Compound	Space group	Case	Functional	Remark	Result
Ni	Fm-3m	neutral nickel interstitial, supercell of 27 atoms	DFT (LDA)	-	mean density of states in a window of roughly ±0.4 eV centred on EF 1.524 states/eV per atom; spin polarization near the Fermi level -50.41 %; maximum site-projected spin moment 0.598 Bohr magnetons
lautite (CuAsS)	Pnma	-	TPSS	-	mean density of states in a window of roughly ±0.4 eV centred on EF 0.089 states/eV per atom
Nb2CN	P3m1	neutral Nb vacancy (next to 3 C and 1 N), 36-atom cell	DFT-PBEsol	-	mean density of states in a window of roughly ±0.4 eV centred on EF 0.560 states/eV per atom
ZrRuNiSi2	I-4m2	neutral Ru vacancy, 25-atom cell	DFT-PBE	-	mean density of states in a window of roughly ±0.4 eV centred on EF 0.493 states/eV per atom
ordered Ba0.5Sr0.5NbO3	P4/mmm	neutral niobium-site vacancy, supercell of 30 atoms	DFT-r2SCAN	-	mean density of states in a window of roughly ±0.4 eV centred on EF 0.147 states/eV per atom
Hf8C5	R-3m	neutral hafnium-site vacancy (4-fold site), supercell of 26 atoms	DFT-PBEsol	-	mean density of states in a window of roughly ±0.4 eV centred on EF 0.505 states/eV per atom
InGaAsSb	R3m	-	DFT-PBEsol	-	mean density of states in a window of roughly ±0.4 eV centred on EF 0.128 states/eV per atom
AlCu	P-6m2	Co substituting for Cu, 1 in 18	optB88-vdW	-	mean density of states in a window of roughly ±0.4 eV centred on EF 0.217 states/eV per atom
LaAg3	Fm-3m	-	DFT-PBEsol	doubtful	mean density of states in a window of roughly ±0.4 eV centred on EF 0.545 states/eV per atom
WMo3	R-3m	neutral Mo-on-W antisite, 32-atom cell	DFT-r2SCAN	-	mean density of states in a window of roughly ±0.4 eV centred on EF 0.556 states/eV per atom
CuPd3	I4/mmm	-	AM05	doubtful	mean density of states in a window of roughly ±0.4 eV centred on EF 1.037 states/eV per atom
ZrHf3CN3	I4mm	-	DFT-PBE	-	mean density of states in a window of roughly ±0.4 eV centred on EF 0.251 states/eV per atom